DFT results

Formula, Space group, Functional, Result
AgV2(PO4)3, R-3c, r²SCAN+U, number of electrons in occupied 4d states per Ag atom 9.9; mean energy of the filled silver 4d states measured from the valence band edge -0.99 eV; number of electrons in occupied 3d states per V atom 2.9; mean energy of the filled vanadium 3d states measured from the valence band edge -3.72 eV; number of electrons in occupied 3p states per P atom 1.0; mean energy of the filled phosphorus 3p states measured from the valence band edge -6.17 eV
Y2MgAg3, P-3m1, r²SCAN, B0 70 GPa
Cs₂KAsO₄, "P2₁/m, monoclinic", r²SCAN, average Bader charge of Cs 0.86 e; average Bader charge of K 0.85 e; average Bader charge of As 2.74 e; average Bader charge of O -1.33 e
Pt-Cu-Zn compound Pt₂Cu₃Zn, "P2₁/m, monoclinic", r²SCAN, small-sphere absorption in water over the 400–700 nm range 20 μm²/μm³; small-sphere absorption in water over the 700–1350 nm range 4.3 μm²/μm³
CaFe₂Si₂B, "P4/mmm, tetragonal", r²SCAN, reflectance at 450 nm 41 %; reflectance at 550 nm 40 %; reflectance at 633 nm 41 %; reflectance at 650 nm 41 %
Ho-Mn compound Ho₆Mn₂₃, "Fm3̄m, cubic", r²SCAN, average Bader volume of Ho 19.5 Å³; average Bader volume of Mn 17.0 Å³
Rb₂WI₆ (rubidium tungsten iodide), "I4/m, tetragonal", r²SCAN+U+rVV10, magnetic moment per atom 0.00 μB per atom
CsRu(PO₄)₂, "R3̄, rhombohedral", r²SCAN, convex hull distance ΔE_hull 0.0 meV atom⁻¹; energy of cohesion 5.04 eV per atom; theoretical density 3.79 g cm⁻³